Simulation summary

r2SCAN run on Ba2Pt4Ga3Sb (space group C222, #21), neutral Sb-on-Pt antisite (site 1 of 3), supercell of 30 atoms finished: density of states within about 0.4 eV of the Fermi level = 0.385 states/eV per atom
r²SCAN+SOC run on SrY2S3 (space group P-3m1, #164) finished: density of states within about 0.4 eV of the Fermi level = 0.303 states/eV per atom
PBEsol run on CaLa2Bi9 (space group P4/mmm, #123) finished: density of states within about 0.4 eV of the Fermi level = 0.529 states/eV per atom
N12 run on D019 WIr3 (space group P63/mmc), In substituting for W, 1 in 6 finished: density of states within about 0.4 eV of the Fermi level = 0.493 states/eV per atom
r2SCAN run on Sr5BiAs2 (space group Fmmm), Ge substituting for As, 1 in 8 finished: density of states within about 0.4 eV of the Fermi level = 0.299 states/eV per atom
HISS run on TaMn4Al3 (space group P4/mmm, #123), substitutional Zr impurity at the Ta site, 1 of 4 replaced finished: density of states within about 0.4 eV of the Fermi level = 0.313 states/eV per atom, spin polarisation near the Fermi level = -17.67 %, net spin moment of the cell = 50.75 μB, largest spin moment on one atom = 3.894 μB
r²SCAN+SOC run on distrontium cuprate (space group Immm, #71), substitutional Mg impurity at the Cu site, 1 of 5 replaced finished: density of states within about 0.4 eV of the Fermi level = 0.125 states/eV per atom
MS2 run on MgFe6P4 (space group P-6m2), As substituting for P (6-fold site), 1 in 12 finished: density of states within about 0.4 eV of the Fermi level = 0.648 states/eV per atom
rMS-RPBEl run on Ti6Pt7Al16 (space group Fm-3m), Zr substituting for Ti, 1 in 6 finished: density of states within about 0.4 eV of the Fermi level = 0.300 states/eV per atom
r2SCAN run on Fe4IrCoSi2 (space group P-4m2), neutral Ir vacancy, 32-atom cell finished: density of states within about 0.4 eV of the Fermi level = 0.556 states/eV per atom, spin polarisation near the Fermi level = -21.54 %, net spin moment of the cell = 40.1 μB, largest spin moment on one atom = 2.918 μB
PBEsol run on Sc3Ga (space group Pm-3m, #221) finished: density of states within about 0.4 eV of the Fermi level = 1.303 states/eV per atom
r2SCAN run on HfTa2V3C6 (space group P4mm, #99), neutral vanadium vacancy (site 1 of 3), supercell of 48 atoms finished: density of states within about 0.4 eV of the Fermi level = 0.370 states/eV per atom